First-principles data

Task: estimate the RPBE result for the Si vacancy on Mo/Si-terminated A15 Mo3Si(100) (ideal cut, lowest-energy termination) (remark: not checked against measurements).
Answer: E$_f$^eff at 300 °C (relative to stoichiometric bulk) 2.74 eV

Task: estimate the RPBE result for Si on Os's site paired with one Os vacancy in OsSi (Pm-3m) (remark: the same calculation in r2SCAN missed its lab check on diffusion in compounds; its lowest form is 2 × Os vacancy plus Si interstitial).
Answer: effective defect formation energy in the stoichiometric compound at 300 °C 3.32 eV

Q: What does RPBE give for a single aluminum atom adsorbed on the Al/Zr-terminated (100) facet of Al$_3$Zr in the L12 phase (unreconstructed surface, lowest-energy termination) (remark: not checked against measurements)?
A: The E$_f$^eff at 300 °C (relative to stoichiometric bulk) is 0.97 eV.

Task: estimate the PBEsol result for a missing Nb atom (VNb) in tetragonal Al$_3$Nb (niobium trialuminide) (#139) (D0_22 structure) (remark: the same calculation in r2SCAN missed its lab check on diffusion in compounds).
Answer: effective defect formation energy in the stoichiometric compound at 300 °C 1.74 eV

Q: What does RPBE give for the Cu surface vacancy on C2/m CuAl(100) with Al/Cu termination (ideally cut from the bulk at the most stable terminating plane, unit-cell β of 125°) (remark: not checked against measurements; this ideal face wouldn't be stable in equilibrium)?
A: The E$_f$^eff at 300 °C (relative to stoichiometric bulk) is 0.01 eV.

Q: What does RPBE give for the Al adatom on Al-terminated CsCl-type RhAl(111) (ideal cut, lowest-energy termination) (remark: not checked against measurements; this ideal face wouldn't be stable in equilibrium)?
A: The E$_f$^eff at 300 °C (relative to stoichiometric bulk) is 0.13 eV.

Q: What does PBEsol give for Pt on Si's site paired with one Si vacancy in tetragonal Pt$_2$Si (diplatinum silicide) (#139) (remark: the same calculation in r2SCAN missed its lab check on diffusion in compounds)?
A: The effective defect formation energy in the stoichiometric compound at 300 °C is 4.26 eV.

Task: estimate the RPBE result for Al surface vacancy on Al$_8$Mo$_3$(201) (C2/m, Al-terminated) (ideal cut, cell with β = 101°) (remark: not checked against measurements; its lowest form is 2 × Al vacancy plus Al adatom; another, rearranged cut of this plane is lower; this ideal face wouldn't be stable in equilibrium).
Answer: E$_f$^eff at 300 °C (relative to stoichiometric bulk) -0.32 eV

Q: What does PBEsol give for the Si vacancy at the Hf-terminated Hf$_2$Si(110) surface (CuAl$_2$ structure) (terminating atoms displaced, lowest energy found at the periodicity of the truncated bulk) (remark: not checked against measurements; this form of the face wouldn't be stable in equilibrium)?
A: The E$_f$^eff at 300 °C (relative to stoichiometric bulk) is 1.35 eV.

Task: estimate the r2SCAN result for the Zr vacancy on the Si/Zr-terminated (001) surface of CrB-type ZrSi (bulk-terminated surface) (remark: not checked against measurements; uses lower magnetic states in which it wasn't relaxed; this ideal face wouldn't be stable in equilibrium).
Answer: E$_f$^eff at 300 °C (relative to stoichiometric bulk) 0.64 eV

Q: What does PBEsol give for an isolated Al adatom on tetragonal D0_22 Al$_3$Hf(001) with Al termination (terminating atoms displaced, lowest energy found at the periodicity of the truncated bulk) (remark: not checked against measurements)?
A: The E$_f$^eff at 300 °C (relative to stoichiometric bulk) is 0.35 eV.

Q: What does PBEsol give for La vacancy in Al2La (Fd-3m) (remark: the same calculation in r2SCAN missed its lab check on diffusion in compounds)?
A: The effective defect formation energy in the stoichiometric compound at 300 °C is 1.47 eV.

Q: What does r2SCAN give for the Si adatom on Ru/Si-terminated Pnma Ru2Si(010) (bulk-terminated surface) (remark: not checked against measurements; this ideal face wouldn't be stable in equilibrium)?
A: The E$_f$^eff at 300 °C (relative to stoichiometric bulk) is -0.08 eV.

Task: estimate the PBEsol result for the Ti adatom on Al-terminated Cmmm Al2Ti(110) (ideal cut, lowest-energy termination, with the a axis shorter than b) (remark: not checked against measurements; its lowest form is Ti on Al's site plus Al adatom; uses lower magnetic states in which it wasn't relaxed; this ideal face wouldn't be stable in equilibrium).
Answer: E$_f$^eff at 300 °C (relative to stoichiometric bulk) 0.76 eV

Task: estimate the r2SCAN result for Al on Ni's site paired with one Ni vacancy in Al3Ni (Pnma) (remark: this method missed its lab check on diffusion in compounds).
Answer: effective defect formation energy in the stoichiometric compound at 300 °C 2.69 eV

Q: What does RPBE give for the Zr atom adsorbed on Si-terminated C49-ZrSi$_2$(021) (terminating atoms displaced, lowest energy found at the periodicity of the truncated bulk) (remark: not checked against measurements; uses lower magnetic states in which it wasn't relaxed)?
A: The E$_f$^eff at 300 °C (relative to stoichiometric bulk) is 1.88 eV.

Task: estimate the PBEsol result for a missing Ru atom (VRu) in cubic RuSi (ruthenium monosilicide) (#221) (remark: the same calculation in r2SCAN missed its lab check on diffusion in compounds).
Answer: effective defect formation energy in the stoichiometric compound at 300 °C 0.84 eV

Q: What does r2SCAN give for the Ni adatom on Si-terminated fluorite NiSi2(311) (ideal cut, lowest-energy termination) (remark: not checked against measurements; its lowest form is Ni on Si's site plus Si adatom; which defect holds an off-stoichiometry is unsure; a lower form of the defect may exist; this ideal face wouldn't be stable in equilibrium)?
A: The E$_f$^eff at 300 °C (relative to stoichiometric bulk) is 0.90 eV.

Task: estimate the RPBE result for the Al vacancy on Ca-terminated C15 Al2Ca(100) (ideal cut, lowest-energy termination) (remark: not checked against measurements; its lowest form is Ca vacancy plus Ca on Al's site; this ideal face wouldn't be stable in equilibrium).
Answer: E$_f$^eff at 300 °C (relative to stoichiometric bulk) 0.31 eV

Task: estimate the PBEsol result for the Al adatom on ZrAl(111) (CrB prototype, Al/Zr termination) (unreconstructed surface, lowest-energy termination) (remark: not checked against measurements).
Answer: E$_f$^eff at 300 °C (relative to stoichiometric bulk) 0.60 eV

Q: What does PBEsol give for the Al adatom on Al-terminated A15 Mo3Al(210) (unreconstructed surface, lowest-energy termination) (remark: not checked against measurements; this ideal face wouldn't be stable in equilibrium)?
A: The E$_f$^eff at 300 °C (relative to stoichiometric bulk) is -1.06 eV.

Q: What does RPBE give for a surface Si vacancy on B20-RhSi(100) with Rh/Si termination (unreconstructed surface, lowest-energy termination) (remark: not checked against measurements)?
A: The E$_f$^eff at 300 °C (relative to stoichiometric bulk) is 0.57 eV.

Q: What does RPBE give for V_Si on the Si-terminated (011) surface of MnP-type IrSi (unreconstructed surface, lowest-energy termination) (remark: not checked against measurements; the perfect crystal would probably distort at 0 K; the crystal distorts easily, so it may depend on the cell; may not be converged with the cell's size)?
A: The E$_f$^eff at 300 °C (relative to stoichiometric bulk) is 0.97 eV.

Task: estimate the PBEsol result for the Lu adatom on Lu-terminated C15 Al2Lu(100) (ideal cut, lowest-energy termination) (remark: not checked against measurements; its lowest form is Lu on Al's site plus Al adatom; this ideal face wouldn't be stable in equilibrium).
Answer: E$_f$^eff at 300 °C (relative to stoichiometric bulk) 0.53 eV